DFT results

Within r2SCAN+rVV10, SrCuPF (P4/nmm, No. 129) is found to have a minimum principal-axis plasma energy ħω_p,min of 0.29 eV, an intermediate-to-maximum principal plasma frequency ratio of 1, a flat-surface absorptance averaged over the solar spectrum of 60 %, a light transmittance τ$_{v}$ of a layer of thickness 10 nm under daylight illumination of 77 %, a localized surface plasmon resonance quality factor −ε$_{1}$/ε$_{2}$ at 1064 nm of 3.83 and a reflectivity R(λ = 1064 nm) of 68 %. K$_{3}$C$_{4}$S (R$\bar{3}$m, No. 166) was studied in r2SCAN+rVV10, for the best-conducting or the mean polarisation, where its lowest plasmon excitation energy (polarization-averaged or polarized along the best-conducting direction) equals 1.74 eV. Within r²SCAN, Zn$_{2}$Mo$_{3}$O$_{8}$ (P6$_{3}$mc, No. 186) is found to have a bulk modulus K of 192 GPa. Cs$_{2}$VSbO$_{6}$ (Pnma, No. 62) (temperature: 900, bands: hse06, carriers: electrons, doping: 19) was studied in phonons at Γ and the response to a field (r2SCAN), where its static relative permittivity supplied to AMSET equals 7.8 and its effective polar optical phonon energy equals 28 meV.